First-principles data

Si3Ge (P-4m2) with Sb on 4.17% of the Si sites (1.5×10²¹ cm⁻³) (ordered alloy, periodic array of neutral dopants, site beside 2 Si and 2 Ge, at the undoped r2SCAN lattice, site symmetry mm2, no spin-orbit coupling) was studied in LAK on r2SCAN geometries (remark: not checked against measurements; another form is close in energy, and other methods may prefer it; the sampled k-points may miss some valleys), where its Fermi level above the conduction band edge (undoped host with as many electrons in jellium) equals 0.492 eV.